First-principles data

With PBE, we obtain for MoO$_4$Ta in Cmmm, orthorhombic (remark: doubtful) a near-Fermi-level density of states (DOS, window half-width ≈ 0.2 eV) of 0.924 states/eV per atom, a maximum atom-resolved spin moment of 0.000 Bohr magnetons and a spin polarization around the Fermi energy of 64.97 %. Calculations on Mo$_2$SSe$_7$W$_2$ in Cm, monoclinic (-0.75% (100) biaxial strain) with CHGNet 0.3.0+D3(BJ) (machine-learned potential) yield a ΔE vs. the undeformed cell of 1.512 meV atom⁻¹ and an average of the two in-plane principal stresses (tension taken as positive) of -1.673 GPa. Calculations on AsLiN$_4$NaP in I-4, tetragonal with PBEsol yield a frequency of the lowest Γ-point optical mode (negative values denote imaginary frequencies) of 168.3 cm-1. Calculations on Mg2CuZnO4 in P4mm with SevenNet-l3i5 (machine-learned potential) yield a c$_{44}$ of 84.69 GPa.